1. CoMn2Ge (F-43m), pressurized to 8 GPa: PBEsol+DMFT largest lasting moment of a d shell in the paramagnet 2.856 μB, largest instantaneous moment of a d shell 3.163 μB